Calculations on interstitial O in amorphous InGaZnO4 (at a site where it rests at charge 0 as a peroxide ion, with O bonded to Ga at 1.98 Å, Zn at 2.23 Å, In at 2.25 Å, and O bonded to Ga at 1.97 Å, Zn at 2.43 Å, Fermi level at the conduction band minimum, against ½O2) with DD-PBE0 (remark: a learned potential made the glass; not checked against measurements, and a related check on crystals missed; one site in one model) yield a defect formation energy, q = 0 of 1.21 eV and a defect formation energy, q = -2 of -2.30 eV.